First-principles data

Formula, System, Theory, Remark, Shortest interatomic distance from Rh [Å]
Rh_i in amorphous ZrSiO4, "charge -1, mean over cells' lowest sites", r²SCAN, this method missed its lab check; a learned potential made the glass, 2.03
single interstitial Rh atom in a-SiBCN:H with 8% H, "charge 0, mean over cells' lowest sites", r²SCAN, this method missed its lab check; the glass is a bond-switching model; the guest binds to a flaw of the glass in some cells; charge or spin leaves the guest in some cells, 2.02